DFT results

Formula  Symmetry  Case  Method  Result
CuTa₂O₆  #2  -  r2SCAN  highest phonon frequency 904 cm-1; highest longitudinal phonon frequency at gamma 904 cm-1; mean phonon frequency 377 cm-1; Debye temperature of the mean phonon frequency 722 K; widest phonon gap 17 cm-1; zero point energy 70.0 meV/atom
BaSm₂O₄  #62  at 600 K  r2SCAN  lattice thermal conductivity (a) 1.7 W/(m K); lattice thermal conductivity (b) 3.2 W/(m K); lattice thermal conductivity (c) 1.5 W/(m K)